We ran DFT (r2SCAN) on NiRu2 (P-3m1, No. 164) (fixed NiCu2 cell) and found that its average distance from each atom to its closest neighbor is 2.481 Å and its mean distance between the ruthenium site and the 12 closest atoms is 2.503 Å.